Crystal & Space group & System & Theory & Surface energy [J/m2] \\
\hline
trigonal Fe$_2$Co$_3$Pd$_3$ & P3m1, no. 156 & (11$\bar{2}$0)-oriented surface, slab thickness = 6.6 Å & EAM (force field) & 1.84 \\
monoclinic Zr$_6$N$_5$ & C2/m, no. 12 & (110)-oriented surface, slab thickness = 13.9 Å & PET-MAD-S 1.6 (machine-learned potential) & 2.49 \\